Computed values

complexation reaction [MoOF3(OH)(H2O)] + HF ⇌ [MoOF4(H2O)] + H2O in aqueous medium by ωB97M-V/SMD//B3LYP-D4 with 12 explicit outer waters (remark: not checked against measurements, and ωB97M-V/SMD's mean absolute error on binding constants is 1.8 log units; a species often fell apart among outer waters) -> log K value for the reaction at 25 °C -3.4, standard reaction Gibbs energy at 25 °C 19.5 kJ mol⁻¹
the aqueous equilibrium [CrO2(OH)2] + H4SiO4 ⇌ [CrO2(H3SiO4)(OH)] + H2O, ligand, in any protonation state: silicate by ωB97M-V/SMD//B3LYP-D4 with no outer waters (remark: not checked against measurements, and ωB97M-V/SMD's mean absolute error on binding constants is 8.1 log units) -> log K value for the reaction at 25 °C -1.2, standard reaction Gibbs energy at 25 °C 6.8 kJ mol⁻¹
aqueous equilibrium [MoO3(OH)]⁻ + HF + H2O ⇌ [MoO3F(H2O)2]⁻ by PBE0-D3(BJ)/SMD//B3LYP-D4 with 12 explicit outer waters (remark: not checked against measurements, and ωB97M-V/SMD's mean absolute error on binding constants is 1.8 log units) -> log K value for the reaction at 25 °C -3.3
the aqueous equilibrium [Hf(OH)2(H2O)6]²⁺ + NH3 ⇌ [Hf(NH3)(OH)2(H2O)5]²⁺ + H2O by PBE0-D3(BJ)/SMD//B3LYP-D4 with no outer waters (remark: not checked against measurements, and ωB97M-V/SMD's mean absolute error on binding constants is 8.1 log units) -> log K value for the reaction at 25 °C 3.6
ligand-exchange equilibrium [WOF4(OH)]⁻ + HF ⇌ [WOF5]⁻ + H2O in water by ωB97M-V/SMD//B3LYP-D4 with 12 explicit outer waters (remark: not checked against measurements, and ωB97M-V/SMD's mean absolute error on binding constants is 1.8 log units) -> log K value for the reaction at 25 °C 0.6, standard reaction Gibbs energy at 25 °C -3.2 kJ mol⁻¹
aqueous equilibrium [SbF3(OH)]⁻ + HF ⇌ [SbF4(H2O)]⁻ by DLPNO-CCSD(T)/CBS//B3LYP-D4 plus ωB97M-V/SMD solvation with no outer waters (remark: not checked against measurements, and ωB97M-V/SMD's mean absolute error on binding constants is 8.1 log units) -> log K value for the reaction at 25 °C 2.1
ligand-exchange equilibrium [TaF(OH)5]⁻ + HF ⇌ [TaF2(OH)4]⁻ + H2O in water by ωB97M-V/SMD//B3LYP-D4 with 12 explicit outer waters plus a DLPNO-CCSD(T) correction found without them (remark: not checked against measurements, and ωB97M-V/SMD's mean absolute error on binding constants is 1.8 log units) -> log K value for the reaction at 25 °C 6.3
formation of [WO2Cl(OH)(H2O)2] and H2O from [WO2(OH)2(H2O)2], Cl⁻ and H⁺ in aqueous solution by ωB97M-V/SMD//B3LYP-D4 with no outer waters and a literature proton hydration energy (remark: not checked against measurements, and ωB97M-V/SMD's mean absolute error on binding constants is 8.1 log units) -> log K value for the reaction at 25 °C 3.0, standard reaction Gibbs energy at 25 °C -17.0 kJ mol⁻¹
the aqueous equilibrium [Hf(H3SiO4)(OH)3(H2O)2] + H4SiO4 ⇌ [Hf(H3SiO4)2(OH)2(H2O)2] + H2O, ligand, in any protonation state: silicate by PBE0-D3(BJ)/SMD//B3LYP-D4 with no outer waters (remark: not checked against measurements, and ωB97M-V/SMD's mean absolute error on binding constants is 8.1 log units) -> log K value for the reaction at 25 °C 4.9
complexation reaction [MoO2(OH)2(H2O)] + C6H6O3 ⇌ [MoO2(C6H5O3)(OH)(H2O)] + H2O in aqueous medium, ligand, in any protonation state: maltolate by PBE0-D3(BJ)/SMD//B3LYP-D4 with 12 explicit outer waters (remark: not checked against measurements, and ωB97M-V/SMD's mean absolute error on binding constants is 1.8 log units) -> log K value for the reaction at 25 °C 6.9
addition of H⁺ and H2PO2⁻ to [TaO(OH)3(H2O)2](aq) with loss of H2O to produce [Ta(H2PO2)(OH)4(H2O)](aq), ligand, in any protonation state: hypophosphite by ωB97M-V/SMD//B3LYP-D4 with 12 explicit outer waters plus a DLPNO-CCSD(T) correction found without them (remark: not checked against measurements, and ωB97M-V/SMD's mean absolute error on binding constants is 1.8 log units) -> log K value for the reaction at 25 °C 2.7
ligand-exchange equilibrium [TeO(OH)5]⁻ + C3H4O4 ⇌ [Te(C3H2O4)(OH)5]⁻ + H2O in water, ligand, in any protonation state: malonate by ωB97M-V/SMD//B3LYP-D4 with no outer waters (remark: not checked against measurements, and ωB97M-V/SMD's mean absolute error on binding constants is 8.1 log units) -> log K value for the reaction at 25 °C 2.0, standard reaction Gibbs energy at 25 °C -11.3 kJ mol⁻¹
complexation reaction [Sn(OH)4(H2O)2] + NH2OH ⇌ [Sn(NH2OH)(OH)4(H2O)] + H2O in aqueous medium, ligand, in any protonation state: hydroxylamine by LC-ωPBE-D3(BJ)/SMD//B3LYP-D4 with no outer waters (remark: not checked against measurements, and ωB97M-V/SMD's mean absolute error on binding constants is 8.1 log units) -> log K value for the reaction at 25 °C 4.2
aqueous complexation of [Zr(OH)2(H2O)6]²⁺ by C6H8O7 yielding [Zr(C6H6O7)(H2O)5]²⁺ + 3 H2O, ligand, in any protonation state: citrate by r²SCAN-D4/SMD//B3LYP-D4 with no outer waters (remark: not checked against measurements, and ωB97M-V/SMD's mean absolute error on binding constants is 8.1 log units) -> log K value for the reaction at 25 °C 10.6
the aqueous equilibrium [WO2F4]²⁻ + HF ⇌ [WOF5(OH)]²⁻ by r²SCAN-D4/SMD//B3LYP-D4 with 12 explicit outer waters (remark: not checked against measurements, and ωB97M-V/SMD's mean absolute error on binding constants is 1.8 log units) -> log K value for the reaction at 25 °C -8.9
complexation reaction [SiF3(OH)(H2O)2] + HF ⇌ [SiF4(H2O)2] + H2O in aqueous medium by ωB97M-V/SMD//B3LYP-D4 with 12 explicit outer waters (remark: not checked against measurements, and ωB97M-V/SMD's mean absolute error on binding constants is 1.8 log units) -> log K value for the reaction at 25 °C 5.5, standard reaction Gibbs energy at 25 °C -31.2 kJ mol⁻¹
complexation reaction [Sb(OH)3] + C2H8O7P2 ⇌ [Sb(C2H6O7P2)(OH)(H2O)] + H2O in aqueous medium, ligand, in any protonation state: 1-hydroxyethane-1,1-diphosphonate by ωB97M-V/C-PCM//B3LYP-D4 with no outer waters (remark: not checked against measurements, and ωB97M-V/SMD's mean absolute error on binding constants is 8.1 log units) -> log K value for the reaction at 25 °C 5.9
aqueous-phase ligand substitution step [Zr(OH)2(H2O)6]²⁺ + C2H4O2 ⇄ [Zr(C2H3O2)(OH)(H2O)6]²⁺ + H2O, ligand, in any protonation state: acetate by ωB97M-V/SMD//B3LYP-D4 with 12 explicit outer waters (remark: not checked against measurements, and ωB97M-V/SMD's mean absolute error on binding constants is 1.8 log units) -> log K value for the reaction at 25 °C 0.9, standard reaction Gibbs energy at 25 °C -5.3 kJ mol⁻¹
[Ti(OH)4(H2O)2](aq) + C6H5NO2 ⇌ [Ti(C6H4NO2)(OH)3(H2O)](aq) + 2 H2O, ligand, in any protonation state: picolinate by ωB97M-V/C-PCM//B3LYP-D4 with no outer waters (remark: not checked against measurements, and ωB97M-V/SMD's mean absolute error on binding constants is 8.1 log units) -> log K value for the reaction at 25 °C 12.6
complexation reaction [Si(OH)4] + HF ⇌ [SiF(OH)3] + H2O in aqueous medium by ωB97M-V/SMD//B3LYP-D4 with no outer waters (remark: not checked against measurements, and ωB97M-V/SMD's mean absolute error on binding constants is 8.1 log units) -> log K value for the reaction at 25 °C 6.5, standard reaction Gibbs energy at 25 °C -37.2 kJ mol⁻¹
aqueous ligand exchange reaction [MoO4]²⁻ + C4H6O5 → [MoO2(C4H3O5)(OH)]²⁻ + H2O, ligand, in any protonation state: L-malate by ωB97M-V/SMD//B3LYP-D4 with 12 explicit outer waters (remark: not checked against measurements, and ωB97M-V/SMD's mean absolute error on binding constants is 1.8 log units) -> log K value for the reaction at 25 °C 7.0, standard reaction Gibbs energy at 25 °C -40.0 kJ mol⁻¹
complexation reaction [RuO(O2)(OH)2(H2O)] + H2O2 ⇌ [RuO(HO2)(O2)(OH)(H2O)] + H2O in aqueous medium, ligand, in any protonation state: peroxide by PBE0-D3(BJ)/SMD//B3LYP-D4 with no outer waters (remark: not checked against measurements, and ωB97M-V/SMD's mean absolute error on binding constants is 8.1 log units; a ligand is largely a radical, so the oxidation state is only formal) -> log K value for the reaction at 25 °C 4.8
ligand-exchange equilibrium [VO2(OH)2]⁻ + C6H6O2 ⇌ [VO2(C6H5O2)(OH)]⁻ + H2O in water, ligand, in any protonation state: catecholate by PBE0-D3(BJ)/SMD//B3LYP-D4 with 12 explicit outer waters (remark: not checked against measurements, and ωB97M-V/SMD's mean absolute error on binding constants is 1.8 log units) -> log K value for the reaction at 25 °C 0.1
aqueous-phase ligand substitution step [TiO(H2O)5]²⁺ + C4H6O6 ⇄ [TiO(C4H6O6)(H2O)4]²⁺ + H2O, ligand, in any protonation state: L-tartrate by r²SCAN-D4/SMD//B3LYP-D4 with no outer waters (remark: not checked against measurements, and ωB97M-V/SMD's mean absolute error on binding constants is 8.1 log units) -> log K value for the reaction at 25 °C -2.5
the aqueous equilibrium [TiF2(OH)2(H2O)2] + HF ⇌ [TiF3(OH)(H2O)2] + H2O by LC-ωPBE-D3(BJ)/SMD//B3LYP-D4 with no outer waters (remark: not checked against measurements, and ωB97M-V/SMD's mean absolute error on binding constants is 8.1 log units) -> log K value for the reaction at 25 °C 9.2
complexation reaction [Si(OH)4] + C4H6O5 ⇌ [Si(C4H4O5)(OH)2(H2O)] + H2O in aqueous medium, ligand, in any protonation state: L-malate by DLPNO-CCSD(T)/CBS//B3LYP-D4 plus ωB97M-V/SMD solvation with no outer waters (remark: not checked against measurements, and ωB97M-V/SMD's mean absolute error on binding constants is 8.1 log units) -> log K value for the reaction at 25 °C -4.5
conversion of [VO2(H2O)4]⁺ plus C6H6O2 to [VO(C6H5O2)(OH)(H2O)2]⁺ plus 2 H2O in aqueous medium, ligand, in any protonation state: catecholate by ωB97M-V/SMD//B3LYP-D4 with 12 explicit outer waters plus a DLPNO-CCSD(T) correction found without them (remark: not checked against measurements, and ωB97M-V/SMD's mean absolute error on binding constants is 1.8 log units) -> log K value for the reaction at 25 °C -2.8
the aqueous equilibrium [Ge(OH)4] + C6H8O7 ⇌ [Ge(C6H6O7)(OH)2(H2O)2], ligand, in any protonation state: citrate by r²SCAN-D4/SMD//B3LYP-D4 with 12 explicit outer waters (remark: not checked against measurements, and ωB97M-V/SMD's mean absolute error on binding constants is 1.8 log units) -> log K value for the reaction at 25 °C 3.0
aqueous-phase association [VO(OH)3] + C3H4O4 ⇌ [VO(C3H2O4)(OH)(H2O)2], ligand, in any protonation state: malonate by ωB97M-V/C-PCM//B3LYP-D4 with no outer waters (remark: not checked against measurements, and ωB97M-V/SMD's mean absolute error on binding constants is 8.1 log units) -> log K value for the reaction at 25 °C -4.9
ligand-exchange equilibrium [VO2(OH)2]⁻ + C3H4O4 ⇌ [VO2(C3H2O4)(H2O)]⁻ + H2O in water, ligand, in any protonation state: malonate by DLPNO-CCSD(T)/CBS//B3LYP-D4 plus ωB97M-V/SMD solvation with no outer waters (remark: not checked against measurements, and ωB97M-V/SMD's mean absolute error on binding constants is 8.1 log units; a large T1 diagnostic) -> log K value for the reaction at 25 °C 4.0
complexation reaction [NbOF2(OH)(H2O)2] + HF ⇌ [NbOF3(H2O)2] + H2O in aqueous medium by r²SCAN-D4/SMD//B3LYP-D4 with no outer waters (remark: not checked against measurements, and ωB97M-V/SMD's mean absolute error on binding constants is 8.1 log units) -> log K value for the reaction at 25 °C 7.2
ligand-exchange equilibrium [MoO2(O2)(OH)]⁻ + H2O2 ⇌ [MoO(O2)2(OH)]⁻ + H2O in water, ligand, in any protonation state: peroxide by r²SCAN-D4/SMD//B3LYP-D4 with no outer waters (remark: not checked against measurements, and ωB97M-V/SMD's mean absolute error on binding constants is 8.1 log units) -> log K value for the reaction at 25 °C 6.3